DFT results

LaRuSi₃(1 1 2) slab in No. 107 | r²SCAN | surface energy 1.37 J/m2
HfNb₅C₄ in No. 12, C self-interstitial (Cᵢ) | r²SCAN | binding energy of one added C atom 1.87 eV | volume that one added C atom takes up 2.6 Å³ | change of the cell's net moment with one C atom added 0.00 μB
CuGaSeS in No. 24 | r²SCAN | net moment 0.00 μB/atom
BaZn(SeO3)2 in P21/c | r²SCAN | bulk modulus 32 GPa
Sc5TlGa2 in I4/mcm | r²SCAN | energy of formation -0.55 eV/atom
ε-Cu₃Sn in No. 59, interstitial B (Bᵢ) | r²SCAN | binding energy of one added B atom -2.07 eV | volume that one added B atom takes up 14.1 Å³ | change of the cell's net moment with one B atom added 0.00 μB
half-Heusler TiFeSb(1 0 0) slab | r²SCAN | work function 3.31 eV
Pr₂UN₃ in No. 12 | r2SCAN+rVV10 | density 9.59 g/cm³ | energy above competing phases -11 meV/atom | states at Fermi level 0.37 per eV per atom
Nb5Ga4 in P63/mcm, (10-10) surface | LDA | work function 4.93 eV
In3SbSe2 in I4/mmm | HSE | calculated band gap 0.00 eV
Tb₂Zn₂Ga₃(1 9 0) slab in No. 63 | r²SCAN | work function 4.07 eV
La₃TlO in No. 221 | HSE | calculated band gap 0.00 eV